Task: estimate the r²SCAN result for CeCoGe3 in I4mm, #107.
Answer: bare plasma frequency ωpl 2.34 eV, root-mean-square Fermi velocity 3.04 ×10⁵ m/s, electrical resistivity times electron MFP 29.6 ×10⁻¹⁶ Ω m², ħω_p,min 2.19 eV, plasma frequency along the direction where it is highest 2.61 eV and product of resistivity and electron mean free path along the most favourable axis 24.4 ×10⁻¹⁶ Ω m²